| Formula | Symmetry | Functional | ρ_calc [g/cm^3] | E_hull (compound itself excluded from the hull) [meV atom⁻¹] | Atomisation energy per atom [eV atom⁻¹] |
|---|---|---|---|---|---|
| Cu1 F7 Ni1 | C2/c | r²SCAN | 3.75 | 14 | 3.23 |